Simulation summary

When an undercoordinated C atom with three Si neighbours near the interface of 4H-SiC/SiO2 on the polar faces of the 4H-SiC (4H-SiC(000-1) C-face/SiO2, interface no. 2, 1.0 Å on the semiconductor side) is calculated with TASK (remark: one site in one model; one charge is only metastable; the same calculation in HSE06 failed its lab check), the defect level (+1/0) above EV of 4H-SiC is -0.34 eV.
When a Si dangling bond (backed by three C) with N in place of the Si near the interface of Al2O3 on 4H-SiC(0001) (4H-SiC(0001) Si-face/Al2O3, interface no. 1, 0.9 Å on the semiconductor side) is calculated with TASK (remark: one site in one model; a metastable level in HSE06; the same calculation in HSE06 missed its lab check), the defect level (0/-1) above EV of 4H-SiC is 2.52 eV and the defect level (-1/-2) above EV of 4H-SiC is 2.59 eV.